First-principles data

Q: What does LAK give for V_{O}⁰ in rock-salt BaO [Fm-3m] (supercell size: 32 atoms) (remark: doubtful: the moment doesn't fit the electron count, so bands are partly filled on this k-mesh)?
A: The net spin magnetization integrated over the cell is 1.773 μB and the maximum local spin moment is 0.045 μB.

Task: estimate the r2SCAN meta-GGA result for Ge_{P} in Al2NP [P3m1] (1 out of 9) (remark: doubtful: the moment doesn't fit the electron count, so bands are partly filled on this k-mesh).
Answer: net spin magnetization integrated over the cell 0.629 μB and maximum local spin moment 0.142 μB

Q: What does DFT-LDA give for Br_{Se} in WMo3S6Se2 [Pmm2] (1 out of 4) (remark: doubtful)?
A: The net spin magnetization integrated over the cell is 0.001 μB and the maximum local spin moment is 0.000 μB.

Task: estimate the PW91 result for a neutral Ge vacancy in SnGe2Si3N8 [C2] (28-atom cell).
Answer: net spin magnetization integrated over the cell 4 μB and maximum local spin moment 0.275 μB

Q: What does LAK give for Pb_{Ga} in GaN (1 out of 18)?
A: The net spin magnetization integrated over the cell is 0.927 μB and the maximum local spin moment is 0.180 μB.

Task: estimate the r2SCAN meta-GGA result for a neutral Sn vacancy in Mg2SnGeO6 [R3] (40-atom cell).
Answer: net spin magnetization integrated over the cell 4 μB and maximum local spin moment 0.587 μB

Task: estimate the DFT (PBE) result for Cl substituting for S in sulvanite-type Cu3TaS4 [P-43m] (1 in 16).
Answer: net spin magnetization integrated over the cell 0.982 μB and maximum local spin moment 0.383 μB

Task: estimate the DFT (PBE) result for Se substituting for N in Si2N2O [Cmc21] (1 in 12).
Answer: net spin magnetization integrated over the cell 1 μB and maximum local spin moment 0.230 μB

Q: What does PBE+D3(BJ) give for V_{In}⁰ (site 2 of 4) in In4Se3S [P3m1] (supercell size: 32 atoms) (remark: doubtful: the moment doesn't fit the electron count, so bands are partly filled on this k-mesh)?
A: The net spin magnetization integrated over the cell is 0.555 μB and the maximum local spin moment is 0.039 μB.

Task: estimate the r2SCAN meta-GGA result for Fe substituting for Zn (site 2 of 2) in Mg2CdZn2O5 [R3m] (25% Fe) (remark: doubtful: the moment doesn't fit the electron count, so bands are partly filled on this k-mesh).
Answer: net spin magnetization integrated over the cell 4.321 μB and maximum local spin moment 3.786 μB

Q: What does AM05 give for a neutral H interstitial in CaWO4 [I41/a] (24-atom cell)?
A: The net spin magnetization integrated over the cell is 1 μB and the maximum local spin moment is 0.753 μB.

Q: What does r2SCAN meta-GGA give for Se_{F} in H4AsF [P63mc] (1 out of 6)?
A: The net spin magnetization integrated over the cell is 1 μB and the maximum local spin moment is 0.535 μB.

Task: estimate the r2SCAN+D3(BJ) result for Ga_{Si} in 2H-SiC [P63mc] (1 out of 18) (remark: doubtful).
Answer: net spin magnetization integrated over the cell 0.333 μB and maximum local spin moment 0.031 μB

Q: What does r2SCAN meta-GGA give for Si_{P} in TiPI [P3m1] (1 out of 9) (remark: doubtful)?
A: The net spin magnetization integrated over the cell is 0.500 μB and the maximum local spin moment is 0.061 μB.

Q: What does DFT (PBE) give for V_{In}⁰ in 3R-CuInO2 (supercell size: 28 atoms)?
A: The net spin magnetization integrated over the cell is 3 μB and the maximum local spin moment is 0.245 μB.

Task: estimate the MS2 result for Fe_{Sn} in SnGeSe4 [I-4] (1 out of 5).
Answer: net spin magnetization integrated over the cell 4 μB and maximum local spin moment 3.040 μB